Calculated properties

- cubic Zn₃Hf₃N (space group Fd3̄m), strontium-on-hafnium substitution, sublattice concentration 1/12: optB88-vdW (remark: doubtful: it includes the strain energy of another functional's geometry) substitution energy 2.16 eV